Simulation summary

DFT (r2SCAN) gives an O atom (bonded to 1 In, 1 Ga and 2 Zn at 1.81 to 2.44 Å) in amorphous In-Ga-Zn oxide (In:Ga:Zn = 1:1:4) (defect-free, quenched sample 3) (remark: such values missed their lab check; a learned potential made the glass) a NQCC C_Q for ¹⁷O of 3.75 MHz and a quadrupolar asymmetry parameter η_Q of 0.50. DFT (r2SCAN) predicts that an O atom (bonded to 1 In, 1 Ga and 1 Zn; 3.00 Å from the defect) at an O vacancy holding one H (charge -1; as H on metal; the missing O was bonded to 1 In, 1 Ga and 2 Zn; nearest metals Zn at 1.9 Å, Zn at 1.9 Å, In at 2.5 Å, Ga at 2.9 Å and In at 3.4 Å) in amorphous oxide with a metal composition of In:Ga:Zn = 1:1:2 (remark: such values missed their lab check; a learned potential made the glass; it may ionize in a larger cell; metals trap two of the electrons, and in HSE06 such forms are almost never as stable as charge +1; includes a lasting rearrangement of the glass) has a NQCC C_Q for ¹⁷O of 3.91 MHz and a quadrupolar asymmetry parameter η_Q of 0.29. LAK on r²SCAN geometries gives an O atom (bonded to 2 In and 1 Zn at 1.94 to 2.10 Å) (the higher in coupling of 2 such) in amorphous InGaZnO4 (cooled at 3 K/ps) (defect-free, quenched sample 3) (remark: such values missed their lab check; a learned potential made the glass) a NQCC C_Q for ¹⁷O of 5.45 MHz. LAK on r²SCAN geometries predicts that an O atom (bonded to 2 In and 1 Ga at 1.85 to 2.17 Å) in amorphous oxide with a metal composition of In:Ga:Zn = 4:1:1 (pristine structure from quench run 4) (remark: such values missed their lab check; a learned potential made the glass) has a NQCC C_Q for ¹⁷O of 4.83 MHz. DFT (r2SCAN) gives an O atom (of a hydroxyl; neighbours Zn at 1.99 Å (which has 4 O), Zn at 2.13 Å (4 O), In at 2.29 Å (6 O); H at 0.989 Å; 0.99 Å from the defect) at interstitial H (charge +1; as a hydroxyl; nearest metals Zn at 2.5 Å, Zn at 2.5 Å, In at 2.7 Å, In at 2.9 Å and Zn at 3.1 Å) in amorphous In-Zn-O with In:Zn = 1:2 (remark: such values missed their lab check; a learned potential made the glass; includes a lasting rearrangement of the glass; the sign means little, as η is near 1) a NQCC C_Q for ¹⁷O of -4.68 MHz and a quadrupolar asymmetry parameter η_Q of 0.90. DFT (r2SCAN) predicts that an O atom (bonded to 3 Ga at 1.83 to 1.93 Å) in amorphous Ga2O3 (pristine structure from quench run 1) (remark: such values missed their lab check; a learned potential made the glass) has a NQCC C_Q for ¹⁷O of 5.71 MHz and a quadrupolar asymmetry parameter η_Q of 0.55. r²SCAN with semicore states gives an O atom (bonded to 3 In and 1 Zn at 2.08 to 2.25 Å) in amorphous oxide with a metal composition of In:Ga:Zn = 4:2:3 (pristine structure from quench run 5) (remark: such values missed their lab check; a learned potential made the glass) a NQCC C_Q for ¹⁷O of 2.06 MHz. LAK on r²SCAN geometries gives an O atom (bonded to 2 In and 1 Ga; 2.79 Å from the defect) at an O vacancy holding one H (charge +1; as H on metal; the missing O was bonded to 2 In and 1 Ga; nearest metals In at 2.0 Å, In at 2.1 Å, Ga at 2.8 Å, In at 3.1 Å and Ga at 3.2 Å) in amorphous In-Ga-O with In:Ga = 2:1 (remark: such values missed their lab check; a learned potential made the glass; includes a lasting rearrangement of the glass) a NQCC C_Q for ¹⁷O of 5.44 MHz. LAK on r²SCAN geometries predicts that an O atom (bonded to 3 Ga; 2.52 Å from the defect) at interstitial H (charge -1; as H on metal; nearest metals Ga at 1.5 Å, Ga at 2.1 Å, In at 2.8 Å, Ga at 2.8 Å and In at 2.9 Å) in amorphous In-Ga-O with In:Ga = 1:2 (remark: such values missed their lab check; a learned potential made the glass; usually not the lowest form at this charge) has a NQCC C_Q for ¹⁷O of 4.74 MHz. DFT (r2SCAN) gives an O atom (bonded to 1 In, 1 Ga and 2 Zn; 3.00 Å from the defect) at an O vacancy (charge 0; the missing O was bonded to 1 In, 1 Ga and 1 Zn; nearest metals Zn at 1.5 Å, Ga at 1.7 Å, In at 2.1 Å, Ga at 2.9 Å and Zn at 3.5 Å) in amorphous oxide with a metal composition of In:Ga:Zn = 2:1:1 (remark: such values missed their lab check; a learned potential made the glass) a NQCC C_Q for ¹⁷O of 2.46 MHz and a quadrupolar asymmetry parameter η_Q of 0.24. HSE06 on r²SCAN geometries predicts that an O atom (of a hydroxyl; neighbours Ga at 1.90 Å (which has 4 O), Zn at 2.00 Å (4 O); H at 0.975 Å; 0.97 Å from the defect) at an O vacancy holding two H (charge +2; as one H on metal and a hydroxyl; the missing O was bonded to 2 Ga and 1 Zn; nearest metals Ga at 1.9 Å, Ga at 2.0 Å, Zn at 2.9 Å, Ga at 3.3 Å and Ga at 3.3 Å) in amorphous In-Ga-Zn oxide (In:Ga:Zn = 1:3:2) (remark: such values missed their lab check; a learned potential made the glass; the sign means little, as η is near 1) has a NQCC C_Q for ¹⁷O of 6.72 MHz and a quadrupolar asymmetry parameter η_Q of 0.80. LAK on r²SCAN geometries gives an O atom (bonded to 1 In and 3 Zn; 3.67 Å from the defect) at interstitial H (charge -1; as a hydroxyl; nearest metals In at 2.4 Å, Zn at 2.5 Å, Zn at 2.6 Å, Zn at 2.8 Å and Zn at 2.9 Å) in amorphous In-Zn-O with In:Zn = 1:3 (remark: such values missed their lab check; a learned potential made the glass; it may ionize in a larger cell; metals trap two of the electrons, and in HSE06 such forms are almost never as stable as charge +1; includes a lasting rearrangement of the glass) a NQCC C_Q for ¹⁷O of 2.61 MHz. LAK on r²SCAN geometries gives an O atom (bonded to 2 In and 2 Zn; 2.78 Å from the defect) at an O vacancy (charge 0; the missing O was bonded to 1 In and 3 Zn; nearest metals Zn at 1.4 Å, Zn at 1.8 Å, Zn at 1.9 Å, In at 2.3 Å and Zn at 3.0 Å) in amorphous In-Zn oxide (In:Zn = 1:1) (remark: such values missed their lab check; a learned potential made the glass) a NQCC C_Q for ¹⁷O of 2.09 MHz. DFT (r2SCAN) predicts that an O atom (bonded to 2 In and 1 Ga; 3.13 Å from the defect) at an O vacancy holding one H (charge +1; as H on metal; the missing O was bonded to 3 In; nearest metals In at 1.8 Å, In at 2.2 Å, In at 2.3 Å, In at 3.2 Å and In at 3.6 Å) in amorphous oxide with a metal composition of In:Ga:Zn = 10:1:1 (remark: such values missed their lab check; a learned potential made the glass) has a NQCC C_Q for ¹⁷O of 6.31 MHz and a quadrupolar asymmetry parameter η_Q of 0.23. HSE06 on r²SCAN geometries predicts that an O atom (bonded to 1 In and 3 Zn; 3.40 Å from the defect) at an O vacancy (charge +2; the missing O was bonded to 2 Ga and 2 Zn; nearest metals Zn at 2.4 Å, Ga at 2.4 Å, Zn at 2.5 Å, Ga at 3.0 Å and Zn at 3.1 Å) in amorphous oxide with a metal composition of In:Ga:Zn = 1:3:6 (remark: such values missed their lab check; a learned potential made the glass) has a NQCC C_Q for ¹⁷O of 2.76 MHz. HSE06 on r²SCAN geometries predicts that an O atom (bonded to 2 In and 1 Zn; to 3 In and 1 Zn without the defect; 2.50 Å from the defect) at an O vacancy holding one H (charge +1; as H on metal; the missing O was bonded to 3 In; nearest metals In at 2.1 Å, In at 2.2 Å, In at 2.6 Å, Zn at 3.3 Å and Zn at 3.5 Å) in amorphous In-Ga-Zn oxide (In:Ga:Zn = 3:1:2) (remark: such values missed their lab check; a learned potential made the glass) has a NQCC C_Q for ¹⁷O of 6.01 MHz. HSE06 on r²SCAN geometries predicts that an O atom (bonded to 2 Ga and 1 Zn; 2.96 Å from the defect) at an O vacancy holding one H (charge +1; as H on metal; the missing O was bonded to 2 Ga and 1 Zn; nearest metals Ga at 1.8 Å, Zn at 2.0 Å, Ga at 2.5 Å, Zn at 3.1 Å and Ga at 3.3 Å) in amorphous Ga-Zn-O with Ga:Zn = 2:1 (remark: such values missed their lab check; a learned potential made the glass; the sign means little, as η is near 1) has a NQCC C_Q for ¹⁷O of 5.07 MHz. LAK on r²SCAN geometries gives an O atom (bonded to 2 In and 1 Zn at 1.91 to 2.10 Å) in amorphous In-Zn oxide (In:Zn = 5:1) (defect-free, quenched sample 1) (remark: such values missed their lab check; a learned potential made the glass) a NQCC C_Q for ¹⁷O of 3.52 MHz. HSE06 on r²SCAN geometries gives an O atom (bonded to 1 In and 2 Ga; 3.50 Å from the defect) at an O vacancy holding one H (charge +1; as H on metal; the missing O was bonded to 1 Ga and 3 Zn; nearest metals Zn at 1.7 Å, Zn at 1.9 Å, Zn at 2.1 Å, Ga at 2.7 Å and In at 3.5 Å) in amorphous oxide with a metal composition of In:Ga:Zn = 1:2:1 (remark: such values missed their lab check; a learned potential made the glass) a NQCC C_Q for ¹⁷O of 6.28 MHz. HSE06 on r²SCAN geometries predicts that an O atom (bonded to 1 In and 3 Zn; 1.70 Å from the defect) at interstitial H (charge +1; as a hydroxyl; nearest metals Zn at 2.2 Å, Zn at 2.3 Å, Zn at 2.4 Å, In at 2.8 Å and In at 2.9 Å) in amorphous oxide with a metal composition of In:Ga:Zn = 5:1:6 (remark: such values missed their lab check; a learned potential made the glass) has a NQCC C_Q for ¹⁷O of -3.23 MHz. DFT (r2SCAN) predicts that an O atom (bonded to 2 In and 2 Zn; 2.79 Å from the defect) at an O vacancy (charge 0; the missing O was bonded to 4 In; nearest metals In at 1.8 Å, In at 2.2 Å, In at 2.3 Å, In at 2.5 Å and In at 3.7 Å) in amorphous oxide with a metal composition of In:Ga:Zn = 5:1:3 (remark: such values missed their lab check; a learned potential made the glass) has a NQCC C_Q for ¹⁷O of -3.04 MHz and a quadrupolar asymmetry parameter η_Q of 0.52. LAK on r²SCAN geometries predicts that an O atom (bonded to 4 In at 2.13 to 2.29 Å) in amorphous In-Ga-O with In:Ga = 3:1 (pristine structure from quench run 2) (remark: such values missed their lab check; a learned potential made the glass) has a NQCC C_Q for ¹⁷O of -2.42 MHz. DFT (r2SCAN) gives an O atom (bonded to 4 In; 3.96 Å from the defect) at an O vacancy holding one H (charge -1; as H on metal; the missing O was bonded to 2 In, 1 Ga and 1 Zn; nearest metals Ga at 2.1 Å, In at 2.1 Å, Zn at 2.4 Å, In at 2.5 Å and In at 3.6 Å) in amorphous oxide with a metal composition of In:Ga:Zn = 3:2:1 (remark: such values missed their lab check; a learned potential made the glass; metals trap two of the electrons, and in HSE06 such forms are almost never as stable as charge +1; includes a lasting rearrangement of the glass) a NQCC C_Q for ¹⁷O of -2.13 MHz and a quadrupolar asymmetry parameter η_Q of 0.73. LAK on r²SCAN geometries predicts that an O atom (bonded to 2 In and 2 Ga at 1.88 to 2.36 Å) in amorphous oxide with a metal composition of In:Ga:Zn = 2:2:1 (pristine structure from quench run 6) (remark: such values missed their lab check; a learned potential made the glass) has a NQCC C_Q for ¹⁷O of -3.81 MHz.